Simulation summary

RPBE//r2SCAN+rVV10 run on Ge(111) with a monolayer of H (one on each outermost Ge atom), etch step (*Ge)GeF3 + HF(g) → *GeH + GeF4(g) (HF breaking the last Ge-Ge back bond; once the site has reacted with 2 HF), in-plane cell area of 1.25 nm² (remark: r2SCAN+rVV10 missed its lab check on barriers; a barrierless path may exist; may include the relief of strain in an etched pit; other bonds change too) finished: reverse barrier from an intermediate = 0.74 eV
transition-state theory on optB88-vdW//r2SCAN+rVV10 run on amorphous Si3N4 surface with 4.3 NH2 nm⁻² and 4.3 NH nm⁻², reaction [CHO2]* + HfCl4 → Cl* + [CHO2]HfCl3 at a full inhibitor layer of HCOOH (bound by HCOOH + NH2* → CHO2* + NH3; 4.3 per nm²), less one molecule per cell,, 1.16 nm² supercell, gas pressure 10 Pa (remark: not checked against measurements; an unconfirmed saddle; its edge-sharing tetrahedra may be unusually reactive; one patch of a glass that a learned potential made; the slab has a lower form; with estimated vibrations) finished: Arrhenius activation energy at 250 °C, relative to the adsorbed state = 1.31 eV, base-10 logarithm of the unimolecular rate constant from the adsorbed state in s⁻¹ at 250 °C = 0.5, log10 of the reverse rate constant in s⁻¹ at 250 °C = 7.1, lg of the reactive collision probability at the surface at 250 °C = -2.7
HSE06 on r2SCAN geometries run on amorphous InGaZnO4 (a-InGaZnO4), O atom (neighbours Ga at 1.83 Å (which has 4 O), Zn at 1.97 Å (5 O), Ga at 2.00 Å (4 O); 2.43 Å from the defect) at interstitial H (charge -1; as H on metal; nearest metals Ga at 1.6 Å, Ga at 2.6 Å, In at 2.7 Å, Zn at 2.9 Å and Ga at 3.0 Å) (remark: such values missed their lab check; a learned potential made the glass; usually not the lowest form at this charge) finished: ¹⁷O quadrupolar coupling constant C_Q = 5.15 MHz, ηQ = 0.62
PBE0-D3(BJ) run on the gas-phase reaction [Mg(SH)2]2 → 2 Mg(SH)2 (remark: not checked against measurements) finished: 298 K dissociation enthalpy = 186.8 kJ/mol, molar reaction entropy Δ_rS_m at 298 K and 1 bar = 179 J/(mol K)
LC-ωPBE-D3(BJ)/SMD//B3LYP-D4 run on water attack on cluster-modeled GaN (Ga(OH)2(H2O)-NHGa(OH)2(H2O)) with Ga-N bond rupture in aqueous solution, model with 3 extra explicit waters, bond hydrolysis in pure water (remark: this method missed its lab check; the metal has fewer neighbors than in many solids, so may react far more easily than its film; the metal may hold too few waters; ωB97M-V's barriers on metals are below measured ones; forms with a further bridge, which can be much lower, were left out) finished: activation free energy at 25 °C (largest rise from the reactants or any earlier minimum) = 68.6 kJ/mol, common logarithm of the transition-state theory (TST) rate per bond per second in pure water at 25 °C = 0.8
rev-vdW-DF2 run on TaSi2(10-10) surface (space group P6422), outer planes as cut: Si2/Ta/Si2/Si at depths of 0.0/0.7/1.3/2.0 Å (remark: not checked against measurements) finished: WF = 4.82 eV [measured: TaSi2 (P6222): work function = 4.71 eV (298 K)]
rev-vdW-DF2 run on layer of adsorbed OH on silicon-terminated TiSi2 (111) with the C54 structure (Strukturbericht), A = 1.36 nm² (remark: not checked against measurements; the surface itself rearranges; at best metastable in rev-vdW-DF2; lies above a mixture of thinner and denser layers in rev-vdW-DF2; may be far too high, as forms that rebuild the surface were set aside) finished: mean reaction energy per adsorbate for forming the adlayer from H2O(g) and H2(g), at 16.1 nm⁻² = -0.95 eV
PBEsol run on N-for-O substitution in the amorphous Al2O3 layer of an Ru(0001)-electrode stack, 1.4 Å from the outermost electrode layer at interface 1, site with 2 Al + 1 Ru nearest neighbours, areal density 10.5×10¹³ cm⁻² (remark: one site in one model; the defect moves or rebonds away from this site) finished: Bader electrons gained by the electrode from the defect = 0.22, Bader charge of the N atom = -1.21 e
transition-state theory on PBEsol run on lone W ad-atom on Ru(10-10) (remark: the same calculation in r2SCAN+rVV10 missed its lab check on barriers; the prefactor is assumed, and may be tenfold off) finished: exchange rate per path with a surface atom at 25 °C = 5e-17 s⁻¹, exchange rate per path with a surface atom at 100 °C = 3e-11 s⁻¹, exchange rate per path with a surface atom at 250 °C = 0.00012 s⁻¹, exchange rate per path with a surface atom at 400 °C = 0.54 s⁻¹
PBEsol on r2SCAN+rVV10 geometries run on slab model of the tetragonal HfO2 (112) surface (P42/nmc, free-standing, 8 cation layers), Miller indices refer to a 3.6 × 3.6 × 5.2 Å cell, 1×2 supercell, clean surfaces (remark: not checked against measurements; it may have no barrier to the lower form; only metastable) finished: surface energy γ (mean of both faces) = 1.69 J/m², E − E(bulk monoclinic P21/c) = 612.9 meV per cation, absolute vacuum-level difference between the two surfaces = 0.00 eV
HISS run on N_O in amorphous In-Ga-Zn-O (In:Ga:Zn = 2:2:1), in place of an O atom that was bonded to Ga at 1.82 and 1.86 Å and Zn at 1.95 Å, Fermi level at the bottom of the conduction band, with 1/2 N2 and 1/2 O2 as references (remark: a learned potential made the glass; not checked against measurements, and a related check on crystals missed; a single hole may be bound too weakly; one site in one model) finished: charged-state formation energy (q = 0) = 4.52 eV
DD-r2SCAN run on HfZrO4 (space group Pc), Pt on Hf's site, net spin 1 μB at charge +1 and 0 μB at charge 0 (remark: such values missed their lab check) finished: Eem for electron capture at q = +1 (vertical, if radiative) = 3.88 eV, vertical defect-to-conduction-band transition energy, initial charge 0 = 5.93 eV
r2SCAN+rVV10 run on Cd-doped polar orthorhombic HfO2 (Pca2₁) with Cd on 3.12% of cation sites and charge-compensating vacancies on 1.56% of O sites, relaxed lattice parameters and positions (zero stress), one Hf31CdO63 SQS, no configurational averaging (remark: not checked against measurements) finished: mean high-frequency relative permittivity = 4.71
transition-state theory on ωB97M(2)//PBE0-D3(BJ) run on gas-phase reaction LiCp + H2O → Li(OH) + CpH (remark: not checked against measurements; the saddle lies below the separated products; the barrier from the reactants' complex may be much higher) finished: log10(k_obs/s⁻¹) under pseudo-first-order conditions, 100 Pa co-reactant, 200 °C = -1.2, log10(k_obs/s⁻¹) under pseudo-first-order conditions, 100 Pa co-reactant, 300 °C = 0.1, log10(k_obs/s⁻¹) under pseudo-first-order conditions, 100 Pa co-reactant, 400 °C = 0.7
scalar-relativistic r2SCAN run on Si–Hf pair (neutral atoms, isolated), for the lowest state found, signed by the polarity of the hafnium end finished: dipole moment μ at an interatomic distance of 1.2 Å = 2.27 D, dipole moment μ at an interatomic distance of 1.3 Å = 2.33 D, dipole moment μ at an interatomic distance of 1.4 Å = 1.91 D, dipole moment μ at an interatomic distance of 1.5 Å = 1.41 D, dipole moment μ at an interatomic distance of 1.6 Å = 1.56 D, dipole moment μ at an interatomic distance of 1.8 Å = 1.95 D
a collision-limit estimate on ωB97M(2)//PBE0-D3(BJ) run on gas-phase reaction Pd(dmae)2 → Pd(dmae) + dmae, dmae: 2-dimethylaminoethoxo (remark: not checked against measurements; far from the other functionals) finished: upper limit of log10 k∞ (k∞ in s⁻¹) at 200 °C = -25.0, upper limit of log10 k∞ (k∞ in s⁻¹) at 300 °C = -16.7, upper limit of log10 k∞ (k∞ in s⁻¹) at 400 °C = -10.8